{"compound": "BiGaO6Sr2", "space_group": "R-3", "method": "r²SCAN", "enthalpy of formation [eV per atom]": -2.19}
{"compound": "BaIr2Pt2Th3", "space_group": "Pmmn", "method": "r2SCAN+rVV10", "enthalpy of formation [eV per atom]": -1.04}
{"compound": "PtIn3", "space_group": "P42/mnm", "method": "PBE", "ρ [g/cm³]": 8.98, "energy above the convex hull of competing phases [meV atom⁻¹]": 148, "cohesive energy (E_coh) [eV per atom]": 3.33, "density of states at the Fermi energy [per eV per atom]": 0.44}
{"compound": "ScNi3", "space_group": "R-3m", "method": "r²SCAN", "volume [Å³ per atom]": 12.9}
{"compound": "NaTa3N5", "space_group": "Cmcm", "method": "PBE", "calculated band gap [eV]": 0.00}
{"compound": "PaUAs4", "space_group": "Pmma", "method": "r²SCAN", "volume [Å³ per atom]": 22.0}
{"compound": "UAl4 (uranium tetraaluminide)", "space_group": "Imma", "system": "H in an interstitial position", "method": "r²SCAN", "binding energy of a single interstitial H atom [eV]": -0.11, "effective volume of one added hydrogen atom [Å3]": 1.4, "change in the cell's net magnetic moment due to a single hydrogen interstitial [μB]": 0.07}
{"compound": "LiAlO2", "space_group": "P63mc", "method": "HSE06", "calculated band gap [eV]": 8.35}
{"compound": "In2K2O3Rb2", "space_group": "P-1", "method": "HSE06", "calculated band gap [eV]": 1.34}
{"compound": "BaCa2N2", "space_group": "P-3m1", "method": "r²SCAN", "volume [Å³ per atom]": 20.0}
{"compound": "perovskite potassium magnesium fluoride", "space_group": "Pm-3m", "method": "r2SCAN+U ΔSCF, scaled to measurement", "lowest Eu²⁺ 4f–5d absorption energy [eV]": 3.84}
{"compound": "RhSbF8", "space_group": "P-1", "method": "HSE06", "calculated band gap [eV]": 3.49}
{"compound": "GeO4Rb4", "space_group": "C2/c", "method": "r²SCAN", "total magnetic moment per atom [μ_B/atom]": 0.00}
{"compound": "F–Si(O)–Si(O)–H dimers at −1% strain", "method": "VASP (PBE, initial state)", "shift of the oxygen 1s core level [eV]": -0.35, "Si 2p binding energy shift of the left atom [eV]": 0.74}
{"compound": "PbUO4 (lead uranate)", "space_group": "R-3m", "method": "r²SCAN", "enthalpy of formation [eV per atom]": -2.65}
{"compound": "CaTa6Ru3", "space_group": "P4/mmm", "system": "(001) surface, another cut", "method": "r²SCAN", "surface energy σ [J/m²]": 1.40}